Simulation summary

FeSi-type ruthenium monosilicide, +1.5% uniaxial strain along [001] by DFT (PBEsol) (remark: without LO-TO splitting) → highest zone-center phonon 447 cm-1
Sc₄N₂O₃ (space group C2/m, No. 12) by DFT (PBEsol) (remark: without LO-TO splitting) → highest zone-center phonon 759 cm-1